ScFeCo2 (R-3m, no. 166) by DFT-PBE -> magnetic moment 1.14 μB/atom
Co3Zn2O8 (P63mc, no. 186), +1% (0001) biaxial strain by HSE03 -> magnetic moment 0.23 μB/atom
hcp Tm by DFT-r2SCAN -> magnetic moment 1.16 μB/atom; vs experimental value: saturation moment per atom = 7.14 μB
barium monoferrite (BaFe2S4) (I4/m, no. 87), [100] axis strained uniaxially by -2% by DFT (LDA) -> magnetic moment 0.00 μB/atom